Calculated properties

[GGA-PBEsol] beta-Si3N4 (P63/m, hexagonal), Zn_i center, uncharged: distance between Zn and its 3 nearest N neighbours = 2.57 Å, distance between Zn and its 3 nearest Si neighbours = 2.71 Å